Calculated properties

r2SCAN+SOC gives the (101) facet of Ca<sub>4</sub>InSb (#123) (4.3-Å-thick slab) a VBM depth below vacuum of 2.5 eV.
LDA gives a 2D sheet of PbFI (#129) (1 layer thick) a VBM depth below vacuum of 6.7 eV.